Simulation summary

Calculations on CaTlKCl₄ in I4mm with HSE06 yield a theoretical lowest direct bandgap of 5.43 eV, a theoretical E_gap with SO coupling of 5.04 eV and a theoretical direct band gap with SOC of 5.04 eV.

With GW (G0W0@HSE06), we obtain for InAsTe₃ in P2₁/m a theoretical lowest direct bandgap of 0.54 eV, a Z factor at the valence band edge of 0.76 and a renormalisation factor Z at the conduction-band minimum of 0.78.

Calculations on TiSc₂O₅ in Cmc2₁ with GW (G0W0@r2SCAN) yield a theoretical lowest direct bandgap of 5.56 eV, a Z factor at the valence band edge of 0.76 and a renormalisation factor Z at the conduction-band minimum of 0.74.

With HSE06, we obtain for CdK₂Te₂ in Ibam a theoretical lowest direct bandgap of 2.74 eV, a theoretical E_gap with SO coupling of 2.48 eV and a theoretical direct band gap with SOC of 2.48 eV.

With HSE06, we obtain for FeAg₂F₅ in Immm a theoretical lowest direct bandgap of 3.48 eV.

With HSE06, we obtain for Rb2USe3 in C2/m a theoretical lowest direct bandgap of 2.41 eV.

With HSE06, we obtain for C₁₄H₁₂N₂O in P1̄ a theoretical lowest direct bandgap of 3.72 eV and a theoretical E_gap with SO coupling of 3.72 eV.

Calculations on CoBaIO₆ in P312 with HSE06 yield a theoretical lowest direct bandgap of 4.22 eV, a theoretical E_gap with SO coupling of 4.10 eV and a theoretical direct band gap with SOC of 4.16 eV.

With HSE06, we obtain for Pu2TiF8 in C2/m a theoretical lowest direct bandgap of 0.46 eV.

With HSE06, we obtain for PaSr₂Tl₃S₆ in C2/m a theoretical lowest direct bandgap of 2.65 eV, a theoretical E_gap with SO coupling of 2.53 eV and a theoretical direct band gap with SOC of 2.56 eV.

Calculations on Na2(BF4)F in I41/amd with HSE06 yield a theoretical lowest direct bandgap of 8.66 eV and a theoretical E_gap with SO coupling of 8.65 eV.

With HSE06, we obtain for SF6 in C2/m a theoretical lowest direct bandgap of 9.24 eV and a theoretical E_gap with SO coupling of 9.20 eV.